First-principles data

r²SCAN+rVV10 gives a free-standing Hf0.5Zr0.5O2 slab (parent phase: tetragonal P42/nmc, orientation: (100), cation layers: 8) (Miller indices referred to a 3.6 × 3.6 × 5.2 Å cell, alternating Hf and Zr planes, 1 O adsorbed as peroxide per 37 Å² cell on each surface) (remark: not checked against measurements; it may have no barrier to the lower form; only metastable) an average bond length d_avg of O coordinated to 2 metal atoms at the surface with lower E_vac of 2.00 Å, an average Bader charge QB of oxygen with 2 neighbouring cations at the face where the vacuum level is lower of -1.25 e, an average bond length d_avg of O coordinated to 3 metal atoms at the surface with lower E_vac of 2.11 Å, an average Bader charge QB of oxygen with 3 neighbouring cations at the face where the vacuum level is lower of -1.30 e, a mean bond length of peroxide O bound to 2 cations (at the face with the lower vacuum level) of 2.21 Å and a mean Bader charge of peroxide O bound to 2 cations (at the face with the lower vacuum level) of -0.68 e.